Calculated properties

[rev-vdW-DF2] surface reaction CH2CO_ads → CH2_ads + CO_ads over Ru(10-15) (remark: the saddle is mainly another motion than the bond's breaking): C–C separation in the transition state of the bond undergoing scission = 1.49 Å, ν_imag of the transition state (magnitude, slab frozen) = 101 cm⁻¹, net QTAIM charge on the adsorbate in the transition state = -0.42 e, zero-point energy correction to the forward activation energy = -0.04 eV